Crystal, Space group, System, Theory, Result
tetragonal Na2AlGaS4, I-4, -, GW (G0W0 from PBEsol), computed direct band gap 4.677 eV
2H delafossite silver aluminium oxide, -, -0.75% biaxial strain parallel to (11-20), r2SCAN meta-GGA, "minimum optical phonon frequency ω_min at the Γ point (imaginary modes negative) 42.20 1/cm; relative permittivity ε_r (electronic contribution, averaged over directions) 5.300; long-wavelength refractive index n_∞ averaged over polarisation directions 2.302"